Simulation summary

With PBE, we obtain for intermetallic Co2CuAg [P3m1, trigonal] a density of electronic states g(E) within roughly 0.2 eV on either side of the Fermi level of 0.586 states/eV per atom, a largest on-site spin moment of 1.719 μB, a free-carrier plasma energy averaged over all directions of 6.255 eV, an ab-plane unscreened plasma frequency of 6.615 eV, an intraband plasma frequency ωp (E ∥ c) of 5.463 eV and a direction-averaged resistivity scaling figure of merit (ρ0λ) of 9.038 10⁻¹⁶ Ω m².

Calculations on intermetallic TiNb3Co4 [P4/mmm, tetragonal] with PBEsol yield a density of electronic states g(E) within roughly 0.2 eV on either side of the Fermi level of 1.047 states/eV per atom, a degree of spin polarisation around EF of 25.87 % and a largest on-site spin moment of 1.270 μB.